Within PET-MAD-S 1.6 (machine-learned potential), Va<sub>C</sub><sup>0</sup> (site 3 of 3) in Si<sub>6</sub>C<sub>5</sub>Ge [Pmm2, #25] (48-atom simulation cell, with respect to the elemental phases) is found to have a formation enthalpy of 4.6 eV.

Va<sub>P</sub><sup>0</sup> in AlGaNP [R3m, #160] (28-atom simulation cell, with respect to the elemental phases) was studied in DFT (PBEsol), where its formation enthalpy equals 1.4 eV.

Within PET-MAD-S 1.6 (machine-learned potential), Va<sub>Al</sub><sup>0</sup> in InAl<sub>2</sub>Sb<sub>3</sub> [I-4m2, #119] (30-atom simulation cell, with respect to the elemental phases) is found to have a formation enthalpy of 2.8 eV.

Within r2SCAN meta-GGA, O<sub>i</sub><sup>0</sup> in HfZrTi<sub>4</sub>N<sub>6</sub> [P-1, #2] (24-atom simulation cell, with respect to the elemental phases) is found to have a formation enthalpy of 1.1 eV.

O<sub>i</sub><sup>0</sup> in Ga<sub>2</sub>Al<sub>2</sub>GeO<sub>8</sub> [C2/m, #12] (39-atom simulation cell, with respect to the elemental phases) was studied in WC (remark: doubtful: it includes the strain energy of another functional's geometry), where its formation enthalpy equals 2.5 eV.

A neutral Cu interstitial in Si2N2O [Cmc21] (30-atom cell, from the pure elements) was studied in BLYP+D3(BJ) (remark: doubtful: it includes the strain energy of another functional's geometry), where its formation enthalpy equals 4.1 eV.

Va<sub>C</sub><sup>0</sup> in CSi<sub>7</sub> [Amm2, #38] (Si-rich case, periodic cell with 32 atoms) was studied in DFT (PBE) (remark: doubtful: it includes the strain energy of another functional's geometry), where its formation enthalpy equals 2.9 eV.

Within DFT (PBEsol), O<sub>i</sub><sup>0</sup> in rocksalt titanium mononitride (N-rich case, periodic cell with 32 atoms) is found to have a formation enthalpy of 2.4 eV.

Hf<sub>Zn</sub><sup>0</sup> in C15 HfZn<sub>2</sub> (Zn-rich case, periodic cell with 24 atoms) was studied in r2SCAN meta-GGA, where its formation enthalpy equals 1.6 eV.

Within revPBE+D3, a neutral As vacancy (site 2 of 3) in Al3PAs2 [C222] (24-atom cell, from the pure elements) (remark: doubtful: it includes the strain energy of another functional's geometry) is found to have a formation enthalpy of 4.3 eV.

Ga<sub>Au</sub><sup>0</sup> in AuInGa [F-43m, #216] (24-atom simulation cell, with respect to the elemental phases) was studied in DFT (PBEsol), where its formation enthalpy equals 0.8 eV.

Within r2SCAN meta-GGA, Al<sub>Ga</sub><sup>0</sup> (site 3 of 3) in ordered Ga<sub>1.5</sub>Al<sub>0.5</sub>O<sub>3</sub> [R3, #146] (40-atom simulation cell, with respect to the elemental phases) (remark: doubtful: it includes the strain energy of another functional's geometry) is found to have a formation enthalpy of -2.9 eV.